DFT results

Ag2BiF6Na (space group P21/c, #14) / r2SCAN / enthalpy of formation -2.07 eV/atom
S4TaTi (space group P312, #149) / r2SCAN+rVV10 / enthalpy of formation -1.36 eV/atom
Na2CdSe2 (space group Ibam) / r2SCAN / enthalpy of formation -1.05 eV/atom
BiF6Rb3 (space group Fm-3m, #225) / PBE / enthalpy of formation -2.59 eV/atom
Mo3PbSe3 (space group P63/m, #176) / r2SCAN / enthalpy of formation -0.42 eV/atom
Co2SnY6 (space group Immm, #71) / r2SCAN / enthalpy of formation -0.28 eV/atom
AgF6FeTl2 (space group P4/m, #83) / r2SCAN+U / enthalpy of formation -2.08 eV/atom
magnesium metaborate (space group C2/c, #15) / r2SCAN+rVV10 / enthalpy of formation -2.72 eV/atom
Ba2F6LiNa (space group R-3, #148) / r2SCAN / enthalpy of formation -3.70 eV/atom
HfTi2O6 (space group C2/m) / r2SCANh / enthalpy of formation -3.44 eV/atom
Zr2Cu4Ga (space group R-3m) / r2SCAN / enthalpy of formation -0.23 eV/atom
NaSrNi2O6 (space group P-6m2) / r2SCAN / enthalpy of formation -1.42 eV/atom